Simulation summary

compound, system, method, remark, result
interstitial O near the interface of Al2O3 on Ga-terminated GaAs(001), "2.4 Å into the GaAs from interface 2, the lower cation-terminated (001) face of GaAs against Al2O3, bonded to 1 As + 1 Ga at charge 0, bonded to 4 Ga at charge -2", HISS, one site in one model; a metastable level in HSE06; its depth differs with its charge; the same calculation in HSE06 missed its lab check, (-1/-2) charge transition level above the VBM of GaAs 0.27 eV
a Ga vacancy near the interface of HfO2 on GaAs(110), "5.0 Å into the GaAs from interface 2, the lower (110) face of GaAs against HfO2, at a site bonded to 4 As", DFT-r2SCAN, one site in one model; the defect moves or rebonds away from this site; the same calculation in HSE06 missed its lab check, (+1/-2) charge transition level above the VBM of GaAs 0.20 eV